First-principles data

Formula & System & Theory & Remark & Result \\
\hline
gas-phase reaction SiF3(NEt2) → SiF3(NHEt) + C2H4 & - & ωB97M-V//PBE0-D3(BJ) & not checked against measurements & reaction Gibbs free energy at 500 K and 1 bar -14 kJ/mol \\
gas-phase reaction Fe(CO)4(CNMe) → Fe(CO)3(CNMe) + CO & CNMe: methyl isocyanide & ωB97M-V//PBE0-D3(BJ) & this method missed its lab check; unsure, as CCSD(T) disagrees; a ground state's spin is unsure & reaction Gibbs free energy at 500 K and 1 bar 35 kJ/mol; reaction Gibbs free energy at 700 K and 1 bar -4 kJ/mol \\